| Formula | Symmetry | System | Functional | Remark | Result |
|---|---|---|---|---|---|
| AuCuZr | P-6m2 | Cd atom occupying a Cu lattice site, on 1 of 12 sublattice sites | GGA-PBEsol | - | ΔE_sub 0.07 eV |
| As4HfNi2Pd2TiZr | Pm | - | HSEsol | doubtful: it includes the strain energy of another functional's geometry | mixing energy relative to Zr2TiPd2Ni2As4 and Hf2TiPd2Ni2As4 in the Pm structure -0.192 meV per atom |
| Cs2Pt3Te4 | Fmmm | (110) slab, 12.1 Å thick layer | r²SCAN | - | surface energy per unit area 0.70 J m-2 |
| Nb2PdS3Se3 | Cm | nanosheet, 2L | LDA | - | average DOS within approximately ±0.2 eV of the Fermi level 0.187 states/eV per atom |
| MnB | Cmcm | (001) surface, 13.2 Å film | HSEsol | doubtful: it includes the strain energy of another functional's geometry | surface energy per unit area 2.81 J m-2 |
| PtCu8 | I4/mmm | - | PET-MAD-S 1.6 (machine-learned potential) | - | C44 80.90 GPa; Poisson's ratio (Hill) 0.330; polycrystalline longitudinal sound velocity 4.497 km s⁻¹; S-wave velocity of the polycrystalline material 2.268 km s⁻¹; θD from the mean sound velocity 330.8 K |
| Cu2LuO4 | I41/a | neutral vacancy on the O sublattice, 28-site supercell | HSE | - | average DOS within approximately ±0.4 eV of the Fermi level 0.038 states/eV per atom; spin polarization around the Fermi energy 15.37 %; total spin moment ms of the cell 6 μ_B; largest atomic spin magnetic moment 0.714 μ_B |
| Ac3O4I | P4/mmm | Te substituting for I, 1 in 4 | r²SCAN | - | total spin moment ms of the cell 1 μ_B; largest atomic spin magnetic moment 0.441 μ_B |